1. ordered Ge₀.₂₅Si₀.₇₅O₂ (space group C2/m, no. 12): PBE mean electron effective mass 0.43 m_e
2. ordered Sr₀.₅Ca₀.₅O (space group P6̄m2, no. 187), uniaxial [11̄00] strain of +1%: PBEsol (remark: doubtful) mean electron effective mass 0.74 m_e